Simulation summary

| Formula | Space group | Theory | ρ [g/cm³] | Energy relative to competing phases [meV per atom] | Cohesive energy of the solid [eV/atom] |
|---|---|---|---|---|---|
| Bi1 O4 Sc1 | P4/m, #83 | r²SCAN | 5.43 | 120 | 4.98 |